Simulation summary

## Hg5S2SeTe2 (R3m, rhombohedral)
HSE results
calculated band gap: 0.0 eV

## La6WO12 (R-3, rhombohedral)
GGA-PBEsol results
calculated band gap: 3.2 eV

## Al4NAs3 (Amm2, orthorhombic)
HSE results
calculated band gap: 0.0 eV

## ZrNb2C (Cmmm)
HSE results
calculated band gap: 0.0 eV

## K3Sc3Se2STe3 (Cm), +0.8% uniaxial strain along [100]
HISS results
calculated band gap: 2.0 eV

## alpha-plumbic oxide (Pbcn, orthorhombic)
HSE results
calculated band gap: 0.2 eV
experiment: PbO2 (β, P42/mnm): optical gap 1.7 eV

## SrPtSn2Si (I4mm)
GGA-PBEsol results
calculated band gap: 0.0 eV

## InS (P-6m2)
r2SCAN+rVV10 results
calculated band gap: 1.2 eV
experiment: InS (orthorhombic, Pnnm): band gap 1.9 eV

## SrCaIn4O8 (F-43m, cubic), on the lattice of SrCaSc4O8
r2SCAN+D3(BJ)-ATM results
calculated band gap: 2.9 eV

## Ti4RhIn (P4/mmm)
HSE results
remark: doubtful: it relaxed to a cell whose proportions differ from the given one's by over 8%
calculated band gap: 0.0 eV

## MgZrIrIn (F-43m, cubic), -3% uniaxial strain along [110]
MS2 results
calculated band gap: 0.7 eV

## Pb2SnSe2Te (P-3m1, trigonal), +3% biaxial strain in the (10-10) plane
HISS results
calculated band gap: 0.3 eV

## FrRb3Se2 (P-4m2, tetragonal)
HSE03 results
calculated band gap: 2.1 eV

## Sr2IrAgC (P4/mmm, tetragonal)
r2SCAN+SOC results
calculated band gap: 0.0 eV

## Sr2HfSnO6 (C2/m, monoclinic)
TASK results
calculated band gap: 5.7 eV

## cubic perovskite strontium metasilicate, at 15 GPa
DD-r2SCANH results
calculated band gap: 7.3 eV

## SnPtS3Se (Cm, monoclinic)
MS-PBEl results
calculated band gap: 0.8 eV

## GeSi2 (I41/amd, tetragonal), at 0.5 GPa
HSE results
calculated band gap: 1.1 eV

## SrCa2SSe2 (Immm, orthorhombic)
DD-RSH-CAM+SOC results
calculated band gap: 3.6 eV

## TlAlPAs (Cc, monoclinic)
SOGGA11-X results
calculated band gap: 2.7 eV

## Ga2SeS (R3m, rhombohedral), +1% biaxial strain in the (0001) plane
r2SCAN+rVV10 results
calculated band gap: 1.5 eV

## ZrVW (P4/nmm, tetragonal), on the lattice of TiVW
GGA-PBEsol results
calculated band gap: 0.0 eV

## full-Heusler TiNi2In
TM results
calculated band gap: 0.0 eV

## Cu2Te2S (C2/m, monoclinic)
HISS+SOC results
calculated band gap: 0.0 eV